optB88-vdW//rev-vdW-DF2 run on the reaction MoO(Cp)* → MoO* + (Cp)* on Mo(111) (remark: this method puts whole depositions too far uphill) finished: reaction energy at infinite separation of the adsorbed species = -0.08 eV
optB88-vdW//r²SCAN+rVV10 run on bare Ru(0001), reaction Hf(NMe2)4 → C8H23HfN4* + H* (by C-H scission; Hf(NMe2)4 = tetrakis(dimethylamido)hafnium) at a full inhibitor layer of ethanethiol (bound by EtSH → C2H5S* + ½ H2; 6.3 per nm²), 1.57 nm² cell (remark: not checked against measurements; a product has no bond to the surface, and might desorb) finished: adsorbed-product state energy with respect to the isolated reactants = 0.63 eV